Simulation summary

Calculations on a zinc blende beryllium telluride(110) slab with r2SCAN+rVV10 yield an E_vac − E_CBM (semilocal DFT) of 3.13 eV and an E_vac − E_VBM (semilocal DFT) of 5.44 eV.